Within r2SCAN, V2Zr2Sr2O11 in R32 is found to have a formation enthalpy of -3.17 eV per atom.

GaTi4Zr2CsSi9Te2 in P-4m2 was studied in r2SCAN+rVV10, where its formation enthalpy equals -0.71 eV per atom.